DFT results

With DD-RSH-CAM, we obtain for Cu on the Hf site in ferroelectric orthorhombic HfO2 (remark: less sure for a partly filled d or f shell; the carriers may be the host's own; a charge may not be stable; this method missed its lab check) a trap level Et − Ev (4+/3+) of 0.94 eV, a trap depth Ec − Et (4+/3+) of 6.16 eV, a trap level Et − Ev (3+/+) of 1.35 eV and a trap depth Ec − Et (3+/+) of 5.76 eV. With ωB97M-V//r2SCAN+rVV10, we obtain for the etch step (*O)3Si(OH) + HF(g) + NH3(g) → (*O)2SiF(OH) + *OH + NH3(g) (HF breaking the Si-O back bond, with NH3 as the proton's relay) on amorphous SiO2 with an OH coverage of 4.1 nm⁻² (1.45 nm² cell, Si site starting with 1.60, 1.63, 1.64 and 1.64 Å bonds to O) (remark: not checked against measurements; one patch of a glass that a learned potential made; one site of one small amorphous model; the surface is metastable, as it has a lower form) a combined adsorption energy of the two reactant molecules before reaction (negative = exothermic) of -1.63 eV, a ΔE (separated reactants → separated products) of -0.85 eV, an overall reaction energy at the most favorable site found, separated reactants to separated products of -1.64 eV and an energy of reaction from the isolated reactants to the adsorbed products, without desorption of -1.50 eV. Calculations on a surface Ga atom (bonded to 4 O, and to Cl of the adsorbate; 2.0 Å below the adsorbate-free surface's top heavy atom) beside intact adsorbed AlCl3 on amorphous InGaZnO4 with 6.9 OH groups/nm² (coverage 0.86 × 10¹⁴ cm⁻²) with PBEsol ΔSCF on r2SCAN+rVV10 geometries (remark: its lab check passed, but had no case like this; one small patch, and a learned potential made the glass; the surface is metastable, as it has a lower form; a bond of the surface opens) yield an EB(Ga 2p3/2) − EB(substrate Ga 2p3/2) of 0.97 eV. Calculations on the reaction Ru(acac)3* → Ru(acac)2* + acac* on Ru(0001) precovered with 0.6 acac per nm² (1.59 nm² cell, acac: acetylacetonate) with harmonic transition-state theory on optB88-vdW//rev-vdW-DF2 (remark: the same calculation in rev-vdW-DF2 missed its lab check on clean surfaces' barriers; the barrier may be too high, as the path starts above the reactants' lowest state; any barrier to entering the layer is left out; DFT didn't follow the whole path; may be too fast, as any rise to the separated fragments isn't counted) yield a log10 of the unblocked reaction probability per gas-surface encounter at 300 °C (no blocking by the layer) of 0.0.